Within r²SCAN+rVV10, Bi2Sb2SeSTe4 (Cm) is found to have an electron band mass of 0.16 mₑ. Within rev-vdW-DF2, 2H-WTe₂ (P6₃/mmc, hexagonal) is found to have an electron band mass of 0.42 mₑ. Within PBE+D3(BJ), a two-dimensional crystal of ordered GaSe₀.₅S₀.₅ (P6₃mc, hexagonal) (thickness of 3 layers) (remark: doubtful) is found to have an electron band mass of 0.18 mₑ. Within optB88-vdW, PtS₂ (P3̄m1, trigonal) (remark: doubtful: it relaxed to a cell whose proportions differ from the given one's by over 8%) is found to have an electron band mass of 0.30 mₑ. BaSrTiSnO6 (Pmmm) was studied in DFT-PBE, where its electron band mass equals 0.39 mₑ. MgCd₂TeS₂ (Cc, monoclinic) was studied in DFT (r2SCAN), where its electron band mass equals 0.18 mₑ. Al₆PAs₅ (Pm, monoclinic) was studied in DFT (r2SCAN), where its electron band mass equals 0.31 mₑ. Within DFT (LDA), ordered Cd₀.₈Zn₀.₂S₀.₆Se₀.₄ (Imm2, orthorhombic) is found to have an electron band mass of 0.08 mₑ. ordered Al₀.₂₅Ga₀.₇₅P₀.₂₅As₀.₅Sb₀.₂₅ (Cm, monoclinic) was studied in DFT-PBE (remark: doubtful: the gap is so narrow that the bands may be inverted), where its electron band mass equals 0.03 mₑ. Within DFT-PBE, Zn4S2SeTe (Cm) is found to have an electron band mass of 0.12 mₑ. Within r²SCAN+rVV10, skippenite (Bi₂Se₂Te) is found to have an electron band mass of 0.14 mₑ. ordered Mg₀.₅Cd₀.₅ClBr (Cm, monoclinic) was studied in RPBE+D3, where its electron band mass equals 0.41 mₑ. Cs₃HF₂ (Immm, orthorhombic) was studied in PBEsol+D3(BJ) (remark: doubtful), where its electron band mass equals 0.70 mₑ. A two-dimensional crystal of rhombohedral Bi₂Te₃ (R3̄m, rhombohedral) (thickness of 2 layers) was studied in DFT-PBEsol, where its electron band mass equals 0.08 mₑ. A two-dimensional crystal of Zn₂PI (R3m, rhombohedral) (thickness of 3 layers) was studied in rev-vdW-DF2, where its electron band mass equals 0.16 mₑ. A two-dimensional crystal of ordered In₀.₅Ga₀.₅Se (P3m1, trigonal) (thickness of 2 layers) was studied in PBE+D3(BJ), where its electron band mass equals 0.14 mₑ.